Simulation summary

When H2Cd2O2BrCl (space group P3m1) (2 + 2 superlattice) is calculated with DFT-PBE (remark: doubtful: it includes the strain energy of another functional's geometry), the formation energy is -1.05 eV per atom. We ran MACE-MPA-0 (machine-learned potential) on Mg2TlInH6 (space group P4/mmm) (1 + 1 superlattice) and found that its formation energy is 0.03 eV per atom. We ran PET-MAD-S 1.6 (machine-learned potential) on wurtzite indium antimonide and found that its formation energy is -0.23 eV per atom. When InSb (F-43m) is measured, the formation enthalpy is -0.158 eV/atom (298.15 K). When ordered Sn0.5Ge0.5 (space group No. 166) is calculated with DFT-PBEsol (remark: doubtful: it includes the strain energy of another functional's geometry), the formation energy is 0.10 eV per atom. When HgAlGaS4 (space group No. 82) (1 + 1 superlattice) is calculated with DFT-PBEsol, the formation energy is -0.71 eV per atom. We ran MACE-MPA-0 (machine-learned potential) on PdFe2 (space group I4/mmm) and found that its formation energy is 0.01 eV per atom. When MnFeNi2 (space group No. 119) is calculated with MACE-MPA-0 (machine-learned potential) (remark: not the ground state), the formation energy is -0.03 eV per atom. When Bi2O2Te (space group I4/mmm) is calculated with PBE+D3 (remark: doubtful: it includes the strain energy of another functional's geometry), the formation energy is -0.91 eV per atom.